Simulation summary

The (001) surface of CoWP in Pnma, no. 62 (13.4 Å thin film) was studied in PET-OMat-S (machine-learned potential), where its surface energy γ equals 2.32 J m-2.

Within r2SCAN meta-GGA, the (100) surface of TaPt<sub>3</sub> in Pmmn, no. 59 (6.8 Å thin film) is found to have a surface energy γ of 1.95 J m-2.

Within MACE-MPA-0 (machine-learned potential), the (001) surface of IrCoGe2 in P21 (14.4 Å film) is found to have a surface energy γ of 1.11 J m-2.

Within PET-MAD-S 1.6 (machine-learned potential), the (110) surface of CsCl-type TiRu (10.8 Å thin film) is found to have a surface energy γ of 2.79 J m-2.